Simulation summary

NaZrTe2 (R-3m)
functional: r2SCAN
site magnetic moment (max.): 0.21 μB
μ0M: 0.03 T
absolute value of the spin polarization at EF: 23 %
FM stabilisation energy against the most favourable competing order: 1 meV per magnetic atom

SrMgAu (Pnma)
functional: r2SCAN
calculated band-gap energy: 0.00 eV

NaLiSc2O4 (R-3m)
functional: r2SCAN
formation energy from the elements: -3.16 eV atom⁻¹

YRuSiH (P4/nmm)
functional: r2SCAN
net magnetization: 0.00 μB per atom